Computed values

## the aqueous cleavage of the Si-N bond of SiF3-NHBH2 (a cluster model of SiBN) by F⁻, 3 further explicit waters, etchant at 1 mol/L, associative path
r²SCAN-D4/SMD//B3LYP-D4 results
remark: this method missed its lab check; no saddle was found, so a constrained structure stands in for it
Gibbs energy of activation Δ‡G for TS1 measured from the isolated reactants (formation of the Si-F bond, 25 °C): 18.4 kJ mol⁻¹

## water-induced Si–F bond scission in the Si(SiH3)3–F cluster model of post-halogen-etch Si in aqueous media, associative pathway in pure water, 6 extra explicit H2O
PBE0-D3(BJ)/SMD//B3LYP-D4 results
remark: this method missed its lab check; in ωB97M-V/SMD it lies below a neighboring minimum, so is no barrier from that side
G(TS1) − G(separated reactants) for Si–O bond formation with H transfer at 25 °C: 51.1 kJ mol⁻¹

## rupture of the Si–N linkage of Si(NH2)F2–NH2 (a molecular model of silicon nitride) by HF and H3O⁺ acting together in water, 3 additional explicit water molecules, 1 M preassociated etchant, associative pathway
r²SCAN-D4/SMD//B3LYP-D4 results
remark: this method missed its lab check
G(TS1) − G(separated reactants) for Si–F bond formation with H transfer at 25 °C: 11.2 kJ mol⁻¹

## aqueous cleavage of the Ge-Si bond of GeH-Si at a corner of a ten-atom cage cut from silicon and capped with H, as on a (111) face, with Si elsewhere (a cluster model of SiGe) by OH⁻, reactants plus 3 explicit H2O, etchant conc. 1 M, direct non-adduct route
LC-ωPBE-D3(BJ)/SMD//B3LYP-D4 results
remark: this method missed its lab check
relative Gibbs free energy of TS1 (Ge-O bond making, Ge-Si bond breaking, 25 °C, separated reactants = 0): 127.3 kJ mol⁻¹